Simulation summary

Within HSE, CdSe$_4$Sn$_3$(110) surface (space group P4/mmm) (d$_{slab}$ = 5.9 Å) is found to have an ionization potential of 4.5 eV.

Nb$_4$VW$_3$ (space group Cmmm) was studied in MACE-MPA-0 (machine-learned potential), where its volume equals 17 Å³/atom.

Within GGA-PBEsol, the (010) surface of CaAg2ZnF8 (space group C2/m) (3.4 Å film) is found to have a density of states within about 0.2 eV of the Fermi level of 0.667 states/eV per atom.

Within SevenNet-l3i5 (machine-learned potential), SrCuGa6 (space group P4/mmm) is found to have a volume of 20 Å³/atom.